LiIn2AsO6 (R3) was studied in r²SCAN shifted to the HSE06 gap, where its direct-transition absorption onset at α = 1 × 10⁴ cm⁻¹ equals 4.33 eV, its computed absorption onset relative to the band gap equals 0.58 eV, its direct-transition absorption onset at α = 10 × 10⁴ cm⁻¹ equals 4.98 eV, its optical absorption coefficient for vertical transitions at a wavelength of 589 nm equals 0.00 per μm and its η_max of an ideal 0.5 μm thick solar cell (direct transitions only) equals 0.1 %.
Within r²SCAN, cubic Rb₂PbCdF₆ (Fm3̄m) is found to have a Cd–F nearest-neighbor distance of 2.21 Å, a Pb–F nearest-neighbor distance of 2.39 Å and a Rb–F nearest-neighbor distance of 3.26 Å.